First-principles data

* Nb1 P2 Sb2 Ti3 in P3m1, no. 156, +3% [0001] uniaxial strain, lateral dimensions fixed: HSE electronic density of states near the Fermi level (within about 0.2 eV) 0.338 states/eV per atom, strain-induced change in total energy 10.27 meV per atom, uniaxial stress σ (positive in tension) 5.986 GPa
* C1 Ge3 Si2 in P3m1, no. 156, (11-20)-plane biaxial strain: +0.8%: GFN1-xTB (tight binding) electronic density of states near the Fermi level (within about 0.2 eV) 0.134 states/eV per atom, strain-induced change in total energy 0.612 meV per atom, mean in-plane stress σ_∥ (positive = tensile) 0.559 GPa
* Cu2 La1 Mg1 in Fm-3m, no. 225, (111)-plane biaxial strain: +2.4%: HSE electronic density of states near the Fermi level (within about 0.2 eV) 0.685 states/eV per atom, Fermi velocity averaged over the Fermi surface 4.620 10⁵ m/s, mean in-plane stress σ_∥ (positive = tensile) 1.275 GPa
* Cu1 Hf1 In1 Ni1 in F-43m, no. 216: r²SCAN electronic density of states near the Fermi level (within about 0.2 eV) 0.395 states/eV per atom, Fermi velocity averaged over the Fermi surface 4.598 10⁵ m/s, ħω_p (directional average) 3.885 eV, ⟨ρλ⟩ (orientational average) 16.34 10⁻¹⁶ Ω m²
* B1 In2 N1 P2 in Cm, no. 8: rev-vdW-DF2 electronic density of states near the Fermi level (within about 0.2 eV) 0.050 states/eV per atom
* Hf2 Se3 Ta1 Te3 in P3m1, no. 156: optB88-vdW electronic density of states near the Fermi level (within about 0.2 eV) 0.427 states/eV per atom
* Ru1 Ta1 W4 in P-3m1, no. 164: HSE electronic density of states near the Fermi level (within about 0.2 eV) 0.543 states/eV per atom
* Cu2 Sn2 Sr1 in C2/m, no. 12: r2SCAN+SOC electronic density of states near the Fermi level (within about 0.2 eV) 0.383 states/eV per atom
* Al2 Fe3 Sn1 in P4/mmm, no. 123: GGA-PBEsol electronic density of states near the Fermi level (within about 0.2 eV) 0.924 states/eV per atom, spin polarization near the Fermi level -54.88 %, G_Hill 103.2 GPa, aggregate Young's modulus Y (VRH) 261.0 GPa, elastic stiffness constant C11 287.4 GPa, elastic stiffness constant C12 126.0 GPa
* fcc Ca in Fm-3m, -1.5% uniaxial strain along [111]: WC electronic density of states near the Fermi level (within about 0.2 eV) 1.279 states/eV per atom, Fermi velocity averaged over the Fermi surface 3.720 10⁵ m/s, ħω_p (directional average) 4.155 eV, in-plane Drude plasma frequency 4.223 eV, intraband plasma energy for polarisation parallel to the c axis 4.014 eV, ⟨ρλ⟩ (orientational average) 12.55 10⁻¹⁶ Ω m²
* In1 Pt2 Sc1 in P4/mmm, no. 123: LDA+SOC electronic density of states near the Fermi level (within about 0.2 eV) 0.457 states/eV per atom, Fermi velocity averaged over the Fermi surface 5.333 10⁵ m/s
* MgPdTe in F-43m: LDA electronic density of states near the Fermi level (within about 0.2 eV) 0.088 states/eV per atom
* La3 P1 S2 in Immm, no. 71: HSE electronic density of states near the Fermi level (within about 0.2 eV) 0.340 states/eV per atom, G_Hill 48.17 GPa, aggregate Young's modulus Y (VRH) 121.0 GPa, Voigt-Reuss-Hill Poisson ratio ν_VRH 0.256, longitudinal wave velocity of the polycrystalline aggregate 5.191 km/s, polycrystalline shear wave velocity 2.971 km/s
* NiPtAl2 in Fm-3m, on the lattice of NiCuAl2: LDA electronic density of states near the Fermi level (within about 0.2 eV) 0.350 states/eV per atom, Fermi velocity averaged over the Fermi surface 8.483 10⁵ m/s, largest local spin magnetic moment μ_spin 0.000 μ_B
* Ru2Cu2Co in Immm: r²SCAN electronic density of states near the Fermi level (within about 0.2 eV) 0.780 states/eV per atom, spin polarization near the Fermi level 13.19 %, largest local spin magnetic moment μ_spin 1.986 μ_B
* Ga1 Y2 in I4/mcm, no. 140: optB86b-vdW electronic density of states near the Fermi level (within about 0.2 eV) 1.481 states/eV per atom